First-principles data

- gas-phase dissociative electron attachment e⁻ + PH2(tBu) → PH(tBu)⁻ + H: B2GP-PLYP-D3(BJ)//ωB97X-D3(BJ) (remark: not checked against measurements) E<sub>th</sub> (thermochemical, 0 K) 2.37 eV
- InGaZnO<sub>4</sub> in P2/m, monoclinic, Ga on the Zn site complexed with the Zn vacancy, with its cations ordered, in its lowest form at each charge: DD-r2SCAN (remark: not checked against measurements) V<sub>rel</sub> (q = -1, E<sub>F</sub> = VBM) -3.4 Å3, relaxation volume in charge state -1 with the Fermi level at the conduction band minimum -7.1 Å3, ∂E^f/∂ε<sub>biax</sub>, (001) plane, tensile ε > 0, q = -1, E<sub>F</sub> = VBM -34 meV/%, slope of defect formation energy vs. tensile strain, uniaxial stress along [100], charge -1, Fermi level at the valence band edge -3 meV/%
- gaseous MnBr(CO)3, name: bromotricarbonylmanganese: ωB97M-V//ωB97X-D3(BJ) ΔE for cation relaxation from the neutral equilibrium structure -2.25 eV, energy change on structural relaxation of the anion after vertical electron attachment -0.26 eV
- HCl adsorbed on bare β-Si3N4(10-10), coverage 0.76 per nm², intact: RPA@PBEsol//r2SCAN+rVV10 (remark: not checked against measurements; at best metastable, as a reacted form is lower in r2SCAN+rVV10) ΔE<sub>ads</sub> (negative means binding) -0.49 eV
- o-ZrO<sub>2</sub> (Pca2₁, polar), (111) film at -2% biaxial strain, uniform polarization reversal with the polar and spacer layers swapping roles: DFT (PBEsol) (remark: the same calculation in r2SCAN+rVV10 missed its lab check; real films switch at far lower fields) intrinsic coercive field from the maximum slope of the switching path, forward 8.8 MV/cm, homogeneous-switching coercive field from the path's steepest slope, backward 8.8 MV/cm
- clean AlN(000-1) with a 2×2 Al-adatom reconstruction, reaction H2(g) → H* + H* (dissociative adsorption; H goes to the Al adatom and H to the N rest atom) at an adatom and the nearest rest atom (bare Al and bare N), 1.00 nm² cell: r2SCAN+rVV10 (remark: not checked against measurements) energy of adsorption before reaction, with negative values for bound states -0.20 eV, overall reaction energy, from the separated reactants to the product -2.57 eV
- 2H-WSe2 (P63/mmc) with As on 2.08% of the Se sites (6.7×10²⁰ cm⁻³), bulk layered crystal, periodic array of neutral dopants, at the undoped r2SCAN+rVV10 lattice, no spin-orbit coupling: HSE06 on r2SCAN+rVV10 geometries (remark: not checked against measurements) number of free holes per dopant atom 1, calculated E<sub>C</sub> − E<sub>V</sub> of the undoped host 1.497 eV
- bare NiSi(010), in the setting Pnma, whose b is the shortest axis, C atom (bonded to 2 C and O, and to Si of the surface) of intact adsorbed acetylacetone (enol), coverage 0.89 per nm²: PBEsol ΔSCF on r2SCAN+rVV10 geometries (remark: its lab check passed, but had no case like this; the thin slab distorts; the surface is metastable, as it has a lower form) C 1s core-level binding energy relative to E<sub>F</sub> (calibrated against one experimental peak) 286.16 eV
- a-Ta<sub>2</sub>O<sub>5</sub> slab with 4.7 surface OH per nm², tricarbonyl(trimethylenemethane)ruthenium adsorbed on a full inhibitor layer of trimethoxy(propyl)silane (bound by Si(nPr)(OMe)3 + H* → SiC5H13O2* + CH4O; 1.6 per nm²), less one molecule per cell,, 1.27 nm² cell: HSE06-D3(BJ)//r2SCAN+rVV10 (remark: not checked against measurements; one patch of a glass that a learned potential made; the slab has a lower form) adsorption energy for molecular (undissociated) adsorption, negative if favourable -0.79 eV
- polar orthorhombic (Pca21) ZrO2 with Al on 6.25% of the cation sites and compensating vacancies on 1.56% of the O sites, (111) film at -1% biaxial strain, one quasi-random Zr30Al2O63 cell, single domain, axis 1 the long one and 3 along the polarization as counted from fluorite: DFT (r2SCAN) (remark: not checked against measurements; the polar phase is strongly distorted) elastic stiffness coefficient c11 (Voigt notation) 318 GPa, elastic stiffness coefficient c22 (Voigt notation) 391 GPa, elastic stiffness coefficient c33 (Voigt notation) 398 GPa, elastic stiffness coefficient c23 (Voigt notation) 134 GPa, elastic stiffness coefficient c13 (Voigt notation) 109 GPa, elastic stiffness coefficient c12 (Voigt notation) 133 GPa
- (0001)-oriented α-Al<sub>2</sub>O<sub>3</sub> with its surface hydroxylated to 15.3 bridging OH per nm², C atom (in CH4AlO; bonded to 3 H and Al) of the adsorbed product of the step O-AlMe2* + H2O → O-AlMe(OH)* + CH4 (earlier: AlMe3 monomer binds at O-H and loses Me as CH4), coverage 0.73 per nm²: r2SCAN ΔSCF on r2SCAN+rVV10 geometries (remark: its lab check passed, but had no case like this; the product may have lower forms) binding energy E<sub>b</sub> of the carbon 1s level with respect to the vacuum level of the surface without adsorbates (calibrated to one measured line) 287.34 eV
- TiN(111), with a full layer of O in the places of the next N: r2SCAN ΔSCF on r2SCAN+rVV10 geometries (remark: its lab check passed, but had no case like this; an idealized termination) bulk N 1s BE (interior line, vs. E<sub>F</sub>, calibrated to one measured peak) 397.22 eV
- bare TiN(100) versus amorphous SiO2 with 4.1 OH per nm², initial uptake of (1-ethyl-1,4-cyclohexadiene)(ethylbenzene)ruthenium after the inhibitor 3-hexyne (100 Pa; a layer with a one-molecule gap in each cell wherever it stays), precursor at 10 Pa: transition-state theory on optB88-vdW//r2SCAN+rVV10 (no better than guessing on published processes) (remark: r2SCAN+rVV10 missed its lab check on sticking probabilities; first steps on ideal surfaces, not a film's selectivity; one patch of a glass that a learned potential made; the reference surface relaxed to a lower form; the slab has a lower form; this approach missed its lab check on selectivity; uptake on SiO2 is rough; uptake on TiN(100) is rough) log10 of the uptake rate ratio, TiN(100) versus SiO<sub>2</sub>, 150 °C -16.6
- bare RuAl(110), etch step ClF3(g) → Cl (on 1 Al and 2 Ru) + F (on 1 Al and 2 Ru) + F (on 1 Ru) + F (on 2 Al) (ClF3 breaking its Cl-F bond), 1.00 nm² cell: RPBE//r2SCAN+rVV10 (remark: not checked against measurements; its electronic state is in doubt; r2SCAN+rVV10's magnetism here may be an artefact) reaction energy ΔE<sub>r</sub> from the isolated reactants to the product -8.21 eV
- wurtzite GaN in P6<sub>3</sub>mc, hexagonal, Ga on the N site, in its lowest form at each charge: hybrid DFT (HSE06) (remark: not checked against measurements) ΔE<sub>form</sub> at ε<sub>vol</sub> = -1.5% (hydrostatic), q = -1, E<sub>F</sub> at VBM 376 meV, ΔE<sub>form</sub> at ε<sub>vol</sub> = +1.5% (hydrostatic), q = -1, E<sub>F</sub> at VBM -371 meV, ΔE<sub>form</sub> (-2% biaxial strain, (001) plane, q = -1, E<sub>F</sub> at VBM) 553 meV, ΔE<sub>form</sub> (+2% biaxial strain, (001) plane, q = -1, E<sub>F</sub> at VBM) -825 meV, strain-induced shift in formation energy for the lowest-energy defect orientation, uniaxial stress along [100], +1% strain, q = -1, E<sub>F</sub> = E<sub>VBM</sub> -186 meV
- the gas-phase reaction Ru(dmpd)2 → Ru(CH3C(CH2)CHC(CH2)CH2) + CH3C(CH2)CH2C(CH2)CH3, dmpd: 2,4-dimethylpentadienyl: rev-vdW-DF2//PBE0-D3(BJ) (remark: not checked against measurements) enthalpy of reaction at 298 K 402.6 kJ/mol
- pristine (001) facet of C54-type TiSi<sub>2</sub>, C atom (bonded to 3 H and C) of intact adsorbed EtOH, coverage 0.64 per nm²: r2SCAN ΔSCF on r2SCAN+rVV10 geometries (remark: not checked against measurements; the thin slab distorts; the surface is metastable, as it has a lower form) initial-state part of the C 1s shift (relative to C bonded to 3 H and C in gaseous EtOH, after adding the adsorbate-free surface's work function) 1.07 eV
- reaction Rh(acac)(CO)2* → Rh(acac)(CO)* + CO* on Si-terminated MnP-type RhSi(011) (axes b < a < c), acac: acetylacetonate: harmonic transition-state theory on optB88-vdW//rev-vdW-DF2 (remark: the same calculation in rev-vdW-DF2 missed its lab check on barriers; a lower path, on which other bonds change too, may exist) base-10 logarithm of the forward reaction rate constant in s⁻¹ at 200 °C 3.9, base-10 logarithm of the forward reaction rate constant in s⁻¹ at 300 °C 5.5, base-10 logarithm of the forward reaction rate constant in s⁻¹ at 400 °C 6.7, log10 of the site-normalized backward rate constant in s⁻¹ at unit coverages, 300 °C 2.2, log10 of the reactive sticking probability at 300 °C 0.0
- amorphous In-Ga oxide (In:Ga = 1:1), O atom (bonded to 2 In and 1 Ga; 2.80 Å from the defect) at an O vacancy (charge 0; the missing O was bonded to 3 Ga; nearest metals Ga at 1.5 Å, Ga at 1.7 Å, Ga at 2.5 Å, In at 3.0 Å and Ga at 3.3 Å): LAK on r2SCAN geometries (remark: such values missed their lab check; a learned potential made the glass; the sign means little, as η is near 1) ¹⁷O quadrupole coupling C_Q (eQV_zz/h) -3.73 MHz
- dried amorphous SiO<sub>2</sub> surface with strained, exposed Si and a free OH density of 1.4 nm⁻², F atom (bonded to Si of the surface; one of 2 alike) of reacted ClF3 (split into ClFO (with O from the slab, with no bond to the surface) and 2 × F (on Si)), coverage 0.69 per nm²: PBEsol ΔSCF on r2SCAN+rVV10 geometries (remark: its lab check passed, but had no case like this; one small patch, and a learned potential made the glass; the surface is metastable, as it has a lower form; other products may be lower) binding energy E<sub>b</sub> of the fluorine 1s level with respect to the vacuum level of the surface without adsorbates (calibrated to one measured line) 692.43 eV
- non-crystalline Ga-Zn oxide of metal composition Ga:Zn = 1:5, Zn atom (neighbours O at 1.88, 1.96, 2.09 and 2.15 Å; nearest metal Zn at 2.66 Å; 4.24 Å from the defect) at interstitial H (charge 0; as H on metal; nearest metals Zn at 1.7 Å, Zn at 1.8 Å, Zn at 2.4 Å, Zn at 2.7 Å and Zn at 3.4 Å): DFT (r2SCAN) (remark: a learned potential made the glass; the structure isn't a minimum in HSE06; the isotropic part lacks core polarization; this form is never the stable one in HSE06) zinc-67 isotropic hyperfine constant -7.8 MHz, ⁶⁷Zn hyperfine tensor eigenvalue closest to zero -4.8 MHz, principal value of A(⁶⁷Zn) with the second-largest magnitude -8.4 MHz, ⁶⁷Zn hyperfine coupling A<sub>zz</sub> (largest-magnitude principal value) -10.2 MHz
- gaseous Ni(C2H4)(CO)3, name: tricarbonyl(ethylene)nickel: ωB97M-V//ωB97X-D3(BJ) (remark: not checked against measurements; the double hybrid and the other functionals disagree) vertical ionisation energy (VIE) 7.70 eV, adiabatic ionization energy 7.17 eV
- reaction Ni(dmap)* + H* → Ni* + Hdmap* on Ni(111), Hdmap: 1-dimethylamino-2-propanol, dmap: 1-dimethylamino-2-propoxide: r2SCAN+rVV10//rev-vdW-DF2 (remark: this method puts whole depositions too far uphill) reaction energy with each species adsorbed separately 1.44 eV
- bare W(110) surface, reaction Zr(NMe2)4 → C8H23N4Zr* + H* (by C-H scission; Zr(NMe2)4 = tetrakis(dimethylamido)zirconium) at a full inhibitor layer of acetylacetone (enol) (bound by Hacac → C5H7O2* + ½ H2; 2.7 per nm²), less one molecule per cell,, 1.48 nm² cell: rev-vdW-DF2//r2SCAN+rVV10 (remark: not checked against measurements) apparent activation energy relative to the separated reactants -0.32 eV, activation barrier from the adsorbed state 0.26 eV, change in transition-state energy due to the inhibitor (inhibited − uninhibited, most favorable site on each) 2.89 eV, reaction energy from the separated reactants to the adsorbed products -1.34 eV
- bare Mo(110) surface, reaction SiH3(NiPr2) → SiH3* + NiPr2* (SiH3(NiPr2) = (diisopropylamino)silane) at a full inhibitor layer of aniline (bound by aniline → C6H6N* + ½ H2; 2.6 per nm²), 1.54 nm² cell: optB88-vdW//r2SCAN+rVV10 (remark: not checked against measurements; from a constrained structure, not a true saddle; the inhibitors move aside, over an unknown barrier) apparent activation energy relative to the separated reactants 4.31 eV, activation barrier from the adsorbed state 5.04 eV, change in transition-state energy due to the inhibitor (inhibited − uninhibited, most favorable site on each) 6.53 eV
- protolytic cleavage of a ligand from WF<sub>6</sub> by HN(CH<sub>3</sub>)<sub>2</sub> yielding W(N(CH<sub>3</sub>)<sub>2</sub>)F<sub>5</sub> and HF in the gas phase: r2SCAN-D4//ωB97X-D3(BJ) (remark: the same calculation in ωB97M-V missed its lab check on activation energies) enthalpy of activation at 298 K (singlet pathway, from separated reactants) 75.2 kJ/mol
- SiO<sub>2</sub>-capped Si<sub>0.75</sub>Ge<sub>0.25</sub>(001) pseudomorphically strained to silicon, O atom (bonded to 2 Si at 1.63 to 1.65 Å with an angle of 132°; 3.3 Å from the defect's centre; 1.8 Å into the amorphous SiO2 from the interface) at an O vacancy (charge 0; 0.3 Å into the Si0.75Ge0.25 from the interface) in a stack: r2SCAN ΔSCF on HSE06 geometries (remark: atoms' shifts narrowly missed their lab check; one small model of the interface; the alloy is an ordered stand-in) O 1s binding energy shift with respect to the same atom without the defect 0.03 eV
- the aqueous oxidation of the Si-Si bond of SiH2(SiH3)-SiH3 (a cluster model of silicon) by H2SO5, 3 further explicit waters, etchant at 1 mol/L, its parts already together, one-step oxidation: PBE0-D3(BJ)/SMD//B3LYP-D4 (remark: this method missed its lab check) ΔG<sub>RC</sub> relative to isolated reactants (T = 25 °C) 31.8 kJ/mol, Gibbs energy of the transition state relative to the separated reactants (2 Si-O bonds form, Si-Si breaks, O-O breaks and 2 H transfers, 25 °C) 113.0 kJ/mol, G<sub>rel</sub> of the product complex (25 °C, reference: infinitely separated reactants) -447.4 kJ/mol
- polar orthorhombic HfO<sub>2</sub> (space group 29) with cation-site Ni at 9.38% and compensating O vacancies on 4.69% of the O sublattice, stress-free, one quasi-random Hf29Ni3O61 cell: hybrid DFT (HSE06) (remark: not checked against measurements) Hill-averaged bulk modulus 195 GPa, isotropic aggregate shear modulus, (G<sub>V</sub> + G<sub>R</sub>)/2 89 GPa
- gas-phase dissociation SiH3(NHtBu) → SiH2(NHtBu) + H: B2GP-PLYP-D3(BJ)//ωB97X-D3(BJ) (remark: not checked against measurements) ΔE<sub>diss</sub>(0 K) 3.74 eV
- non-crystalline Ga-Zn oxide of metal composition Ga:Zn = 1:2, O atom (bonded to 2 Ga and 2 Zn; to 1 Ga and 2 Zn without the defect; 2.44 Å from the defect) at interstitial H (charge -1; as H on metal; nearest metals Ga at 1.6 Å, Zn at 1.8 Å, Zn at 2.8 Å, Ga at 2.9 Å and Ga at 2.9 Å): DFT (r2SCAN) (remark: such values missed their lab check; a learned potential made the glass; usually not the lowest form at this charge) ¹⁷O quadrupole coupling C_Q (eQV_zz/h) 3.26 MHz, asymmetry parameter of the nuclear quadrupole interaction 0.74
- As(NMe2)3 adsorbed on bare Cu(111), coverage 1.14 per nm², intact: rev-vdW-DF2 (remark: the same calculation in r2SCAN+rVV10 missed its lab check) ΔE<sub>ads</sub> (negative means binding) -1.23 eV